Calculated properties

crystal, symmetry, case, method, E_surf [J m-2]
Re2B, P63/mmc, (10-10) surface plane, DFT (r2SCAN), 3.25